PET-OMAD-S (machine-learned potential) gives a neutral W antisite on the Se site (site 6 of 6) in a sheet of PdSe6WZr (27-atom supercell, elemental reference states) a formation enthalpy of 4.3 eV.